DFT results

H substituting for O in α-PbO2-type GeO2 (space group Pbcn) (1 in 16) was studied in SevenNet-0 (machine-learned potential), where its substitution energy E_sub equals 3.56 eV.